Al₃ScO₆ (Pm, #6), same cell size and shape as GaAl₃O₆ by PBE → effective mass of electrons 0.57 m_0
WSeS (P-6m2) by PBE+D3(BJ) → effective mass of electrons 0.56 m_0